Computed values

Q: What does HSE06 ΔSCF give for a Si atom (bonded to 2 O at 1.65 to 1.66 Å and 2 N at 1.70 to 1.71 Å; 1.6 Å from the defect's centre; 1.3 Å into the amorphous Si3N4 from the interface) at an O vacancy (charge +2; 0.2 Å into the amorphous SiO2 from the interface) in a stack of SiO2 on Si3N4 (remark: atoms' shifts narrowly missed their lab check; one small model of the interface; the defect has rebonded away from its first site; the frozen core made Si's shifts 12% too large in test molecules; not converged with the cell's size)?
A: The Si 2p CLS vs. the same atom with the defect absent is 1.82 eV.

Q: What does r2SCAN ΔSCF on HSE06 geometries give for a Si atom (bonded to 4 C at 1.88 to 1.91 Å; 3.7 Å from the defect's centre; 1.9 Å into the 4H-SiC from the interface) at interstitial H (charge -1; 5.5 Å into the 4H-SiC from the interface) in a stack of SiO2 on (1-100) 4H-SiC (remark: atoms' shifts narrowly missed their lab check; one small model of the interface; the frozen core made Si's shifts 12% too large in test molecules)?
A: The Si 2p CLS vs. the same atom with the defect absent is -0.47 eV.